Simulation summary

1. In2PAs (space group No. 166): DFT-PBEsol (remark: without LO-TO splitting) highest-frequency Γ mode without LO–TO splitting 356 1/cm
2. Rb2GeClBr5 (space group No. 107): PET-OMat-S (machine-learned potential) (remark: without LO-TO splitting) highest-frequency Γ mode without LO–TO splitting 263 1/cm